Formula; Space group; Case; Functional; Result
trigonal Ga₄Al₂PSb₅; P3m1; +2.25% uniaxial strain along [1-100]; SevenNet-0 (machine-learned potential); "energy relative to the unstrained cell 2.195 meV/atom; uniaxial stress, positive in tension 1.100 GPa"
monoclinic CoPSe; P2₁/c; at 3 GPa; HSE06; "longest distance from P to its first shell of neighbours 2.296 Å; change in volume -2.038 %"
tetragonal Pu₂Rh₂In; P4/mbm; +2.4% uniaxial strain along [100]; PBEsol; volume 20.3 Å³/atom
trigonal Pu₂O₂S; P3̄m1; +2.4% uniaxial strain along [0001]; WC; magnetic moment 2.00 μB/atom